Simulation summary

## Ru in place of Ti at the coincidence-lattice heterointerface of C54 TiSi2(001) and Si-terminated 3C-SiC(111), one solute atom per 0.59 nm², matched at 3:7 surface cells, rotated by 10.7°, SiC strained by 1.6% and 1%, with a the shortest axis and c the longest
DFT-PBEsol results
remark: the same calculation in r2SCAN missed its lab check; an idealized interface, with no sites tried inside the SiC
Rice-Wang change in the work of separation per solute atom (negative if embrittling) (solute on the TiSi2 fracture surface): 0.30 eV

## the Si vacancy on Si-terminated ThSi2-type LaSi2(101), ideal cut
DFT-PBEsol results
remark: the same calculation in r2SCAN missed its lab check on pure metals' adatoms; its lowest form is 2 × Si vacancy plus Si adatom; a lower form of the defect may exist; may not be converged with the cell's size; another, rearranged cut of this plane is lower; this ideal face wouldn't be stable in equilibrium
migration barrier (along [010]): 1.39 eV
migration barrier counted from the lowest metastable state on its path (along [010]): 1.13 eV
saddle-point energy relative to the unreconstructed defect (along [010]): 0.88 eV

## the aqueous conversion of [Si(C9H6NO)(OH)4]⁻ (trigonal bipyramidal, singlet, ligand bound by 1 phenolic O) to [SiO(C9H6NO)(OH)2]⁻ (tetrahedral, singlet, ligand bound by 1 phenolic O), balanced by liquid water; ligand, in any protonation state: 8-hydroxyquinolinate
PBE0-D3(BJ)/SMD//B3LYP-D4 with no outer waters results
remark: not checked against measurements
standard Gibbs energy change at 25 °C: -5.8 kJ/mol

## the reaction WOCl4* → WOCl3* + Cl* on Si-terminated tetragonal WSi2(112) precovered with 3.2 N(CH3)2 per nm², 1.24 nm² cell
r²SCAN+rVV10//rev-vdW-DF2 results
remark: the same calculation in rev-vdW-DF2 missed its lab check on clean surfaces' barriers; the layer rearranges into a higher form than its reference, and a lower one may exist
activation barrier from the adsorbed reactant: 1.03 eV

## cyclo[C(CHCH)CH(O)CHCHCH] surface species on rhodium (100)
rev-vdW-DF2 results
net Bader charge on the adsorbate: -0.79 e
work function change on adsorption (one adsorbate per 1.16 nm²): -0.89 eV
highest harmonic wavenumber of the adsorbate: 3081 cm-1

## bare amorphous Al2O3, C atom (in C2H3O2; bonded to 3 H and C) of reacted acetic acid (split into C2H3O2 (on Al) and H (on O)), coverage 0.90 per nm²
HSE06 ΔSCF on r²SCAN+rVV10 geometries results
remark: one small patch, and a learned potential made the glass; other products may be lower
core-level C 1s binding energy (from the vacuum level of the adsorbate-free surface, calibrated to one measured line): 291.09 eV

## CH3O* → HCHO* + H*, Al/Cu-terminated η2-CuAl(001), axes b < c < a
rev-vdW-DF2 results
C-H distance in the transition state (breaking bond): 1.75 Å
magnitude of the transition state's imaginary frequency (rigid slab): 903 cm-1
net Bader charge on the adsorbate in the transition state: -1.28 e
zero-point correction to the forward barrier: -0.19 eV

## Ir_n (n = 2) on O-precovered W(110) (½ ML O in threefold hollows, 2×1 periodicity), lowest form found, including any reaction with the surface
r²SCAN+rVV10 results
remark: it reacts with the surface, and a lower structure may well be missing
shortest Ir-Ir distance within the cluster: 3.14 Å
net Bader charge on the cluster: -1.48 e
adhesion energy against the free cluster frozen in this shape (positive if bound): 12.21 eV